## gaseous AlMe(NHtBu), name: (tert-butylamido)(methyl)aluminium
binary-encounter-Bethe (BEB) theory on Hartree-Fock orbitals with an ωB97M-V threshold results
remark: not checked against measurements
total electron-impact ionization cross section at 8 eV: 0.292 Å²
total electron-impact ionization cross section at 10 eV: 0.797 Å²
total electron-impact ionization cross section at 12 eV: 1.49 Å²
total electron-impact ionization cross section at 15 eV: 3.16 Å²
total electron-impact ionization cross section at 20 eV: 7.42 Å²
total electron-impact ionization cross section at 30 eV: 13.5 Å²

## gaseous Ni(vtms)(CO)2, name: dicarbonyl(vinyltrimethylsilane)nickel
binary-encounter-Bethe (BEB) theory on Hartree-Fock orbitals with an ωB97M-V threshold results
remark: not checked against measurements; its ionization threshold is unsure; Hartree-Fock's electronic state may differ from DFT's
total electron-impact ionization cross section at 8 eV: 0.0287 Å²
total electron-impact ionization cross section at 10 eV: 0.215 Å²
total electron-impact ionization cross section at 12 eV: 0.670 Å²
total electron-impact ionization cross section at 15 eV: 2.16 Å²
total electron-impact ionization cross section at 20 eV: 6.54 Å²
total electron-impact ionization cross section at 30 eV: 14.1 Å²